formula & symmetry & case & theory & remark & result \\
\hline
rutile GeO2 & P42/mnm & Os on Ge's site, in its lowest form at each charge & r²SCAN & not checked against measurements & relaxation volume in charge state 0 5.4 Å^3 \\
alpha-quartz SiO2 & P3221 & sulfur at the oxygen position complexed with a fluorine interstitial defect (S_{O}–F_{i}), ground-state structure at each charge state q & r²SCAN & not checked against measurements & trace of the relaxation volume tensor for q = -1, EF at the VBM 41.3 Å^3; relaxation volume ΔV_rel of the -1 charge state, Fermi energy at the conduction band edge 26.4 Å^3; linear strain dependence of the formation energy under in-plane biaxial tension on (001), defect charge -1, Fermi level pinned at the valence band edge -180 meV/%; strain derivative of the defect formation energy for uniaxial stress along [100] (tensile strain positive), charge state -1, EF at the VBM, minimum over defect orientations -101 meV/%; max. dE_f/dε over orientations (uniaxial stress ∥ [100], tensile ε > 0, q = -1, EF = E_VBM) -39 meV/% \\